| Compound | Space group | Theory | Remark | top zone-centre optical mode [cm-1] |
|---|---|---|---|---|
| Li2BeSnTe4 | I-4 | DFT-r2SCAN | without LO-TO splitting | 427 |